## the gas-phase silylation Ni(dmap)2 + SiH2Cl2 → Ni(SiHCl2)(dmap) + Hdmap, Hdmap: 1-dimethylamino-2-propanol, dmap: 1-dimethylamino-2-propoxide
ωB97X-D3(BJ) results
remark: spin-contaminated
ΔS‡(298 K, 1 bar) relative to separated reactants on the singlet surface: -184.2 J/(mol K)
ZPE correction to the singlet barrier height measured from the isolated reactants: 11.5 kJ mol⁻¹

## H2O adsorbed on the Ir(111) surface precovered with 7.8 × 10^14 CO/cm², supercell area of 1.03 nm²
rev-vdW-DF2 results
net Bader charge of the adsorbate: 0.09 e
ΔΦ_ads: -0.35 eV
highest harmonic vibrational frequency of the adsorbate: 3681 cm^-1

## argutite (GeO2), As_Ge–F_O pair, charge +1, spin 1/2, about Cs symmetry, nucleus: F with 2 Ge at 1.92 to 1.98 Å, part of the defect, 2.25 Å from the atom with the most spin
DD-PBE0 on HSE06 geometries results
remark: this charge is never the stable one
Fermi contact hyperfine constant for ¹⁹F: 515 MHz
anisotropic ¹⁹F hyperfine constant b (A∥ = a + 2b): 94.0 MHz
∫(ρ↑ − ρ↓) dV over the atom's Voronoi cell: 0.064 electrons

## Mo2C (Pbcn, no. 60), O bound to the Mo vacancy, O coordination: 5 Mo + 2 C, incl. E_f of the Mo vacancy, μ_O from O2(g), μ_Mo from elemental Mo
RPBE on rescaled r2SCAN geometries results
remark: not checked against measurements; a lower form may have been missed
solution energy E_sol excluding zero-point energy: 1.45 eV
ΔE_sol (with r2SCAN ZPE correction): 1.49 eV

## AlH3(N(CH3)3) adsorbed at the Al-terminated (100) face of NiAl
detailed balance with unit sticking on optB88-vdW//rev-vdW-DF2 results
remark: the same calculation in rev-vdW-DF2 missed its lab check on binding energies
log10 of the desorption rate constant in s⁻¹ at 200 °C: -10.6
log10 of the desorption rate constant in s⁻¹ at 300 °C: -5.7
log10 of the desorption rate constant in s⁻¹ at 400 °C: -2.2

## heavily doped Si (Fd-3m) with Be substituting for 1.56% of the host atoms (7.7×10²⁰ cm⁻³), neutral dopants in a periodic supercell, undoped r2SCAN lattice parameters, without SOC
TASK on r2SCAN geometries results
remark: not checked against measurements
dopant-induced energy shift of the lowest-lying state split from the valence-band edge: -0.759 eV
weight of the lowest split VBM level in the spectral function: 8 %
doping-induced shift of the second-lowest sublevel of the split valence band edge: 0.237 eV
spectral weight w of the second-lowest-lying state split from the VB edge: 91 %

## monolayer MoSe2 with an adsorbed Pt_3 cluster, adsorption only, no surface reaction
r2SCAN+rVV10 results
remark: this method missed its lab check
E_upright/heaped − E_flat: -0.57 eV

## MgO, point defect Tc_Mg, overall spin moment 3 μB when the defect charge is +2, 2 μB when it is +1
HISS results
remark: such values missed their lab check
vertical emission energy for radiative electron capture at charge state +2: 3.15 eV
E_abs for electron photoemission to the conduction band from q = +1 (vertical): 5.67 eV
classical (Franck-Condon) emission energy for radiative hole capture at charge +1: 2.14 eV
vertical photoionization energy for hole emission from charge state +2: 4.66 eV

## amorphous Ga-Zn oxide (Ga:Zn = 1:2), O atom (bonded to 2 Ga and 1 Zn; 3.30 Å from the defect) at an O vacancy holding two H (charge 0; as two H on metals; the missing O was bonded to 1 Ga and 3 Zn; nearest metals Ga at 1.8 Å, Zn at 2.1 Å, Zn at 2.2 Å, Zn at 3.1 Å and Zn at 3.2 Å)
r2SCAN results
remark: such values missed their lab check; a learned potential made the glass; includes a lasting rearrangement of the glass
C_Q (e²qQ/h) of ¹⁷O: 6.10 MHz
asymmetry parameter η of the electric field gradient tensor: 0.14

## amorphous multicomponent oxide with In, Ga and Zn cations in a mole ratio of 1:4:1, O atom (bonded to 3 Ga at 1.87 to 1.99 Å), quenched structure 4, no defects
r2SCAN results
remark: such values missed their lab check; a learned potential made the glass
C_Q (e²qQ/h) of ¹⁷O: 4.72 MHz
asymmetry parameter η of the electric field gradient tensor: 0.28

## splitting of surface-bound SiClCH3 into surface-bound SiCH3 and one chlorine adatom on the silicon/titanium-terminated (131) face of C54 TiSi2 (a-axis shortest, c-axis longest)
rev-vdW-DF2 results
remark: not checked against measurements
ΔE_r (each adsorbed species calculated separately): -0.97 eV

## dangling bond on a Ge atom bonded to three O, with F added, near the interface of GeO2 on Ge(110), 2.0 Å into the a-GeO2 from interface 2
HISS results
remark: one site in one model; the site was built around H, so may be tight; a lower structure may be missing; not checked against measurements
F binding energy at fixed charge state q = 0 (free-atom reference, positive = bound): 5.22 eV
BE relative to gas-phase atomic F (E_F − E_V = 0 in Ge, positive = favorable binding): 5.22 eV
binding energy relative to an isolated F atom with the Fermi level at Ge midgap (positive = bound): 5.22 eV
E_bind (isolated F atom reference, E_F = E_CBM(Ge), > 0 if bound): 5.13 eV

## bare monoclinic ZrO2(001), etch step *ZrCl2 + HCl(g) → *ZrCl2-Cl + H (on 1 O), where Cl is shared with Zr (HCl splitting its H-Cl bond; once the site has reacted with 2 HCl), 1.07 nm² cell
HSE06-D3(BJ)//r2SCAN+rVV10 results
remark: the surface is metastable, as it has a lower form
calculated pre-reaction bandgap of the thin slab with surface states: 4.94 eV
highest occupied level of the slab relative to the vacuum level before reaction: -8.24 eV
E_LUMO − E_vac of the slab before reaction: -3.31 eV
calculated band gap of the thin slab with adsorbed products, including surface states: 4.82 eV

## ZnO (wurtzite), Sc content 8.33% of cation sites, compensating cation vacancies 4.17% of cation sites, relaxed lattice parameters and positions (zero stress), one Zn42Sc4O48 SQS, no configurational averaging
LDA results
remark: not checked against measurements
static dielectric tensor component ε_11 = ε_22 at constant strain (3 ∥ c): 8.90
static dielectric constant along c at fixed strain: 13.40

## AlN, point defect Os_Al, charge 0, spin 1/2, about Cs symmetry, nucleus: Al with 4 N at 1.88 to 1.90 Å, 3.15 Å from the atom with the most spin, mean of 2 alike
r2SCAN on HSE06 geometries results
remark: the isotropic part lacks core polarization
²⁷Al Fermi contact coupling A_iso: 19.0 MHz
²⁷Al anisotropic hyperfine constant b (A∥ = a + 2b): 1.04 MHz

## zinc-blende SiGe, point defect Nb_Si, an ordered alloy, charge 0, spin 1/2, about D2d symmetry
DD-PBE0 on HSE06 geometries results
sum of Ge atomic spin populations: 0.08 electrons
sum of Nb atomic spin populations: 0.84 electrons
sum of Si atomic spin populations: 0.08 electrons